First-principles data

- Hf3Co2Ge3 (space group Cmcm): hybrid DFT (HSE06) density of states within about 0.4 eV of the Fermi level 0.401 states/eV per atom
- Ta3W4Cr (space group #123), Mo_W (14-fold site), 1 in 16: optB88-vdW density of states within about 0.4 eV of the Fermi level 0.567 states/eV per atom
- Co3PdNi2 (space group P-6m2): BEEF-vdW density of states within about 0.4 eV of the Fermi level 1.160 states/eV per atom, spin polarisation near the Fermi level -73.04 %, largest spin moment on one atom 1.782 μB
- Sc5Sb4Se (space group Immm): DFT (LDA) density of states within about 0.4 eV of the Fermi level 0.328 states/eV per atom
- Fe3AlSi2 (space group P4/mmm), Cr substituting for Fe (next to 4 Al, 6 Fe and 4 Si), 1 in 12: PBEsol+SOC density of states within about 0.4 eV of the Fermi level 0.573 states/eV per atom, net spin moment of the cell 2.838 μB, largest spin moment on one atom 1.784 μB, largest orbital moment on one atom, in size 0.010 μB
- L12 Pt3In (space group Pm-3m): r2SCAN+rVV10 density of states within about 0.4 eV of the Fermi level 0.665 states/eV per atom
- C15 TiCo2, Ca_Co, 1 in 16: DFT (PBEsol) density of states within about 0.4 eV of the Fermi level 1.419 states/eV per atom
- MgFe6P4 (space group #187): DFT (PBEsol) density of states within about 0.4 eV of the Fermi level 1.014 states/eV per atom
- Pa3P4 (space group #220), neutral H_i, 28-atom cell: DFT (PBEsol) density of states within about 0.4 eV of the Fermi level 1.200 states/eV per atom
- Zr5Ti2N7 (space group #139), Nb_Ti, 25% Nb: GAM density of states within about 0.4 eV of the Fermi level 0.414 states/eV per atom
- D024 TiPt3 (space group #194), La_Ti (site 2 of 2), 1 in 8: DFT (PBEsol) density of states within about 0.4 eV of the Fermi level 0.478 states/eV per atom
- Zr2Si (space group I4/mcm), Nb substituting for Si, 1 in 8: DFT (PBEsol) density of states within about 0.4 eV of the Fermi level 0.739 states/eV per atom
- TaW4MoN6 (space group #156), C_N (site 2 of 6), 1 in 24: DFT (PBEsol) density of states within about 0.4 eV of the Fermi level 0.659 states/eV per atom
- Mo5Ir4Rh (space group #123): vdW-DF3-opt1 density of states within about 0.4 eV of the Fermi level 0.644 states/eV per atom
- TaCu3Zn2 (space group #123): HISS density of states within about 0.4 eV of the Fermi level 0.301 states/eV per atom
- Sc4Sn2S7N (space group Fmm2), close pair: DFT (PBEsol) (remark: doubtful: the average over energy may be far from the value at the Fermi level itself, and can even change the other way) density of states within about 0.4 eV of the Fermi level 0.280 states/eV per atom